amorphous SiO2 surface with an OH density of 4.1 nm⁻², MoOCl4 adsorbed on a full inhibitor layer of acetic acid (bound by AcOH + OH* → C2H3O2* + H2O; 3.4 per nm²), 1.45 nm² cell, gas at 10 Pa
functional: transition-state theory on HSE06-D3(BJ)//r2SCAN+rVV10
remark: not checked against measurements; one patch of a glass that a learned potential made; the slab has a lower form; with estimated vibrations
log10 of the equilibrium fractional coverage by the intact molecule, ignoring reactions (400 °C): -5.8